[RPBE//r²SCAN+rVV10] bare TiN(100), inhibitor layer of p-toluidine (bound by toluidine → C7H8N* + ½ H2), 1.78 nm² cell (remark: r2SCAN+rVV10 missed its lab check on layers' densities and losses): number of molecules per unit area at saturation (until sites run out or further molecules gain over 0.8 eV less than the first) = 4.5 molecules per nm²